Simulation summary

We ran r²SCAN on Ca5CuO6 in C2/m and found that its hole mass (at 14° from the normal to the ab plane) is 7.0 m_e and its hole mass (along b) is 8.7 m_e.
We ran r2SCAN+rVV10 on K2CuMgCl5 in Cmc21 and found that its hole mass (along a) is 1.7 m_e and its hole mass (along c) is 9.1 m_e.
When NaCo2As3O10 in P-1 is calculated with r2SCAN+U, the hole mass (along b) is 14 m_e.
We ran r2SCAN+rVV10 on MgZrCl6 in P-31c and found that its hole mass (in the ab plane) is 5.0 m_e and its hole mass (along c) is 1.1 m_e.
We ran r2SCAN+rVV10 on GeSeBr2 in Pnna and found that its hole mass (along b) is 1.3 m_e, its hole mass (along c) is 3.5 m_e and its hole mass (along a) is 25 m_e.
When Bi2Te2Se in P21/m is calculated with r2SCAN+rVV10, the hole mass (at 2° from a) is 0.57 m_e, the hole mass (along b) is 0.68 m_e and the hole mass (at 2° from the normal to the ab plane) is 0.87 m_e.
When LiZn2V3O8 in C2/c is calculated with r2SCAN+U, the hole mass (along b) is 4.2 m_e, the hole mass (at 13° from a) is 4.3 m_e and the hole mass (at 13° from the normal to the ab plane) is 11 m_e.
We ran r²SCAN on NdCuO2 in R-3m and found that its hole mass (in the ab plane) is 4.2 m_e and its hole mass (along c) is 1.1 m_e.
We ran r2SCAN+U on CrO(PO4) in Cc and found that its hole mass (at 11° from [10−1]) is 3.2 m_e, its hole mass (along b) is 3.7 m_e and its hole mass (at 6° from [101]) is 7.3 m_e.
We ran r2SCAN+rVV10 on C6H8N10O10 in P-1 and found that its hole mass (at 7° from [11−1]) is 1.3 m_e, its hole mass (at 17° from [011]) is 8.9 m_e and its hole mass (at 5° from [1−10]) is 29 m_e.
We ran r2SCAN+U on Mg2SnVO6 in P1 and found that its hole mass (at 14° from [1−10]) is 7.7 m_e, its hole mass (at 21° from [11−1]) is 18 m_e and its hole mass (at 8° from [101]) is 25 m_e.
We ran r2SCAN+U on Li3NiAl2O6 in P-1 and found that its hole mass (at 9° from the normal to the bc plane) is 1.1 m_e, its hole mass (at 15° from c) is 4.3 m_e and its hole mass (at 19° from the normal to the ac plane) is 11 m_e.